Calculated properties

MoCo7 (No. 47)
functional: SevenNet-0 (machine-learned potential)
arithmetic mean of the Voigt and Reuss shear moduli: 66.78 GPa
VRH-averaged elastic modulus E: 182.1 GPa
Poisson's ratio (Voigt–Reuss–Hill average): 0.364
polycrystalline longitudinal sound velocity: 5.800 km s⁻¹
transverse wave speed cT in a polycrystalline solid: 2.684 km s⁻¹
Debye temperature ΘD from the average sound velocity: 400.1 K

MgLa3O (No. 221)
functional: MACE-MPA-0 (machine-learned potential)
arithmetic mean of the Voigt and Reuss shear moduli: 27.58 GPa
VRH-averaged elastic modulus E: 70.40 GPa
c11: 83.20 GPa
c12: 37.10 GPa
c44: 31.09 GPa
Poisson's ratio (Voigt–Reuss–Hill average): 0.276

SrNbF6 (Fm-3m)
functional: DFT (LDA)
arithmetic mean of the Voigt and Reuss shear moduli: 18.92 GPa
VRH-averaged elastic modulus E: 51.95 GPa
c11: 187.0 GPa
c12: 8.93 GPa
c44: 0.98 GPa
Poisson's ratio (Voigt–Reuss–Hill average): 0.373

InGa3SbAs3 (P3m1)
functional: PET-OMat-S (machine-learned potential)
arithmetic mean of the Voigt and Reuss shear moduli: 28.25 GPa
VRH-averaged elastic modulus E: 71.46 GPa
c11: 91.11 GPa
c12: 34.95 GPa
c13: 23.33 GPa
c33: 110.7 GPa